Simulation summary

| Compound | Space group | Case | Method | Remark | Result | lab value |
|---|---|---|---|---|---|---|
| Cd2MgS3 | - | (10-10)-oriented film, about 10 Å thick ({211} on the underlying cubic axes) | HSE06 hybrid DFT | - | theoretical VBM–CBM gap 1.44 eV | - |
| RbTlI2 | R3m | (11-20) surface, 9.8 Å film | HSE06 hybrid DFT | - | E_surf 0.12 J/m^2 | - |
| HfCuGe2 | P4/nmm | (101) surface, 3.5 Å film | r2SCAN meta-GGA | - | electron work function 4.39 eV | - |
| Ag2HgBr4 (silver tetrabromomercurate) | I-42m | (1 0 1) facet, 16.1 Å film | r2SCAN meta-GGA | - | theoretical VBM–CBM gap 1.75 eV | - |
| In3Ru | P42/mnm | (1 0 0) facet, 17.5 Å film | HSE12s | - | theoretical VBM–CBM gap 0.00 eV | - |
| anatase titania | - | Au substitutional on Ti, 1 in 10 | HSE03 | - | theoretical energy gap between occupied and unoccupied states 1.463 eV; total spin moment ms of the cell 1 Bohr magnetons; maximum local spin moment 0.417 Bohr magnetons | - |
| Al2C2Hf3Zr3 | Cm | - | HSE06 hybrid DFT | doubtful: it includes the strain energy of another functional's geometry | ΔEf -0.71 eV atom⁻¹ | - |
| Fe3In4 | C2/m | - | r2SCAN meta-GGA | - | mean atomic volume 18.0 Å³ per atom | - |
| Mg2Sn5 | P4/mbm | (1 0 0) facet, 15.6 Å film | DFT (PBEsol) | - | electronic DOS in a window of about ±0.2 eV centered on the Fermi energy 0.440 states/eV per atom | - |
| BaIn5Ir2 | Immm | - | r2SCAN meta-GGA | - | mean atomic volume 24.4 Å³ per atom | - |
| Fe2P (diiron phosphide) | Pnma | - | r2SCAN meta-GGA | doubtful: it relaxed to a cell whose proportions differ from the given one's by over 8% | ΔEf -0.32 eV atom⁻¹ | Fe2P (P-62m): formation enthalpy = -39 kcal/mol (298 K) |
| YZr2Zn9 | R-3m | - | MACE-MPA-0 (machine-learned potential) | - | GH 46.86 GPa; VRH-averaged elastic modulus E 117.9 GPa; elastic stiffness c11 134.3 GPa; elastic stiffness c12 46.08 GPa; elastic stiffness c13 54.24 GPa; elastic stiffness c33 156.8 GPa | - |
| AgAu4Cu2 | Pbam | Pd substitutional on Au (12-fold site), 1 in 16 | HSE06 hybrid DFT | - | electronic DOS in a window of about ±0.4 eV centered on the Fermi energy 0.255 states/eV per atom | - |
| HfZrS4 | C2/m | sheet, 1 layer | HISS | - | theoretical VBM–CBM gap 2.47 eV | - |
| As2Ga4NP | P-4m2 | Se substitutional on As, 1 in 8 | WC | - | theoretical energy gap between occupied and unoccupied states 0.000 eV | - |
| Ni5Sc | P6/mmm | - | SCAN | doubtful: it includes the strain energy of another functional's geometry | ΔEf -0.28 eV atom⁻¹ | - |